CsRb2InP2 (space group Ibam) by r²SCAN+rVV10 => cell volume per atom 35.3 Å3/atom
Ce3GeO8 (space group I-42m, No. 121) by r2SCAN => cell volume per atom 13.1 Å3/atom
Ba2Pt3AuBi4 (space group P-4m2) by r²SCAN+rVV10 => cell volume per atom 26.5 Å3/atom
Mn3ZnC2 (space group P63/mmc, No. 194) by r2SCAN => cell volume per atom 10.5 Å3/atom
Mn2Pd5Al (space group Pbam) by r2SCAN => cell volume per atom 14.7 Å3/atom
Pd2AuZn (space group Fm-3m) by r2SCAN => cell volume per atom 15.3 Å3/atom
Na2PuGeTe4 (space group P2/m) by r²SCAN+rVV10 => cell volume per atom 30.5 Å3/atom
CrFe3Rh12 (space group P4/mmm, No. 123) by r2SCAN => cell volume per atom 13.5 Å3/atom
Ca2ZnGa (space group Amm2) by r2SCAN => cell volume per atom 25.7 Å3/atom
C11H13ClN2O2 (space group P21, No. 4) by r²SCAN+rVV10 => cell volume per atom 9.5 Å3/atom
Sc5Se8 (space group C2/m, No. 12) by r²SCAN+rVV10 => cell volume per atom 24.5 Å3/atom
Cr2GeO4F2 (space group Pnma, No. 62) by r²SCAN+U => cell volume per atom 11.0 Å3/atom
Ca2MgIrO6 (space group C2/m, No. 12) by r2SCAN => cell volume per atom 11.5 Å3/atom
LiNpSnCl6 (space group P-31c, No. 163) by r²SCAN+rVV10 => cell volume per atom 26.9 Å3/atom
Mg3Zr (space group P4/nmm, No. 129) by r2SCAN => cell volume per atom 22.8 Å3/atom
CuMg3O4 (space group Cmmm, No. 65) by r²SCAN+U => cell volume per atom 9.4 Å3/atom
Li4GaTaO6 (space group C2, No. 5) by r2SCAN => cell volume per atom 9.1 Å3/atom
Zr2Pt2AlSb (space group I-42d) by r2SCAN => cell volume per atom 20.8 Å3/atom
Sc2Mn3Si (space group P63/mmc, No. 194) by r2SCAN => cell volume per atom 16.1 Å3/atom
CsCuRu2O8 (space group R-3) by r2SCAN => cell volume per atom 16.9 Å3/atom
GaSb2O6 (space group P42/mnm, No. 136) by r2SCAN => cell volume per atom 11.7 Å3/atom
Cu2SnTe4 (space group I-42m, No. 121) by r²SCAN+rVV10 => cell volume per atom 28.5 Å3/atom
CePr2SmN4 (space group P2/m) by r2SCAN => cell volume per atom 16.8 Å3/atom
YPd2Sb2 (space group P4/nmm, No. 129) by r2SCAN => cell volume per atom 22.1 Å3/atom